DFT results

formula	symmetry	system	method	remark	E_surf [J m⁻²]
Li3As	P63/mmc	(0001) surface, 11.7 Å film	PBEsol+D3(BJ)	-	0.89
wolframite-type FeMoO4(001) surface	P2/c	film thickness 4.9 Å	DFT-PBEsol	-	0.76
hexagonal Pd-Sn compound PdSn(10-10) surface	P6_3/mmc	film thickness 14.1 Å	HISS	doubtful: it includes the strain energy of another functional's geometry	0.99
orthorhombic Ti-Mo-Al compound TiMoAl2(100) surface	Imm2	film thickness 12.2 Å	r2SCAN+SOC	-	2.18
TaNi4Ga	C2/m	(010) surface, 11.7 Å film	DFT (r2SCAN)	-	2.56
rhombohedral Ba-Pt-Cu compound Ba2PtCu(11-20) surface	R3m	film thickness 4.4 Å	PET-MAD-S 1.6 (machine-learned potential)	-	0.58
trigonal Ca2SF2(11-20) surface	P-3m1	film thickness 9.7 Å	hybrid DFT (HSE06)	-	0.73
tetragonal copper zirconium sulfide Cu4ZrS4(001) surface	I-42m	film thickness 21.4 Å	DFT (LDA)	doubtful: it includes the strain energy of another functional's geometry	0.27
orthorhombic hafnium ruthenium silicide HfRuSi(010) surface	Pnma	film thickness 8.1 Å	mBEEF	doubtful: it includes the strain energy of another functional's geometry	2.61
tetragonal copper germanide Cu3Ge(100) surface	I4/mmm	film thickness 14.7 Å	DFT (r2SCAN)	-	1.35
SrMg2Y	P4/mmm	(110) surface, 8.4 Å film	DFT-PBEsol	-	0.76
monoclinic strontium copper nickel fluoride SrCuNiF6(100) surface	C2	film thickness 8.1 Å	MACE-MPA-0 (machine-learned potential)	-	0.48